DFT results

## orthorhombic PaSc2Fe intermetallic in Cmcm, orthorhombic
r2SCAN results
middle principal plasma frequency normalised by the highest: 0.91
α_sol (flat surface): 42 %
visible light transmission (VLT) at 200 nm film thickness: 0.00 %
Q_LSP (−ε′/ε″) at 555 nm: 0.00
spectral reflectance at 555 nm: 54 %
reflectance difference between polarizations at 555 nm: 10 points

## cubic MnPd2As (manganese palladium arsenide) in Fm-3m, cubic
r2SCAN results
middle principal plasma frequency normalised by the highest: 1
α_sol (flat surface): 46 %
visible light transmission (VLT) at 10 nm film thickness: 25 %
Q_LSP (−ε′/ε″) at 633 nm: 0.00
spectral reflectance at 633 nm: 48 %
reflectance difference between polarizations at 633 nm: 0 points

## orthorhombic TaGa2 intermetallic in Cmcm, orthorhombic
r2SCAN results
middle principal plasma frequency normalised by the highest: 0.82
α_sol (flat surface): 47 %
visible light transmission (VLT) at 10 nm film thickness: 23 %
Q_LSP (−ε′/ε″) at 633 nm: 0.00
spectral reflectance at 633 nm: 47 %
reflectance difference between polarizations at 633 nm: 16 points

## monoclinic Fe3Al8 intermetallic in C2/c, monoclinic
r2SCAN results
middle principal plasma frequency normalised by the highest: 0.86
α_sol (flat surface): 50 %
visible light transmission (VLT) at 10 nm film thickness: 22 %
Q_LSP (−ε′/ε″) at 633 nm: 0.00
spectral reflectance at 633 nm: 50 %
reflectance difference between polarizations at 633 nm: 6 points